First-principles data

Compound & System & Method & Remark & ΔE_seg for the lowest-energy segregation site, bulk RhAl substitutional reference (negative = attractive) [eV] \\
\hline
Ru substituting for Al at the Σ3 (111)[11̄0] symmetric tilt grain boundary in RhAl with the CsCl structure & Γ = 1/0.61 atoms/nm² & r2SCAN & not checked against measurements & -0.61 \\